crystal & space group & system & method & lattice thermal conductivity within one 100 nm grain (a) [W/(m K)] & lattice thermal conductivity within one 100 nm grain (b) [W/(m K)] & lattice thermal conductivity within one 100 nm grain (c) [W/(m K)] \\
\hline
Na2ReO3 & P63/mcm & at 300 K & r2SCAN & 2.4 & 2.4 & 2.0 \\
Sr2Si2O5(OH)2·H2O & Fdd2 & at 300 K & r2SCAN & 1.7 & 1.2 & 1.6 \\